Calculated properties

| formula | symmetry | system | functional | remark | Hf-177 isotropic HFCC [MHz] | axial part (A∥ − A_iso)/2 of the ¹⁷⁷Hf hyperfine tensor [MHz] |
|---|---|---|---|---|---|---|
| orthorhombic hafnium oxide (HfO₂) | #29 | Hf-site Ta adjacent to H at an interstitial site, charge -3, spin 1/2, about C1 symmetry, nucleus: Hf with 7 O at 2.06 to 2.19 Å, 3.48 Å from the atom with the most spin | r2SCAN on HSE06 geometries | hardly checked against measurements for such a metal; the electron may be partly the host's own; the isotropic part lacks core polarization | 13.2 | -0.41 |
| ordered Hf₀.₅Zr₀.₅O₂ | #7 | Hf-site Ga adjacent to O-site N, polar orthorhombic phase, Hf and Zr in alternate (001) planes, charge -1, spin 1/2, on the O site with 2 Hf and 1 Zr at a mean 2.11 Å, about C1 symmetry, nucleus: Hf with 6 O at 2.03 to 2.29 Å and 1 N at 2.22 Å, 2.22 Å from the atom with the most spin | HSE06 | this charge is never the stable one; the isotropic part lacks core polarization | -20.0 | -0.76 |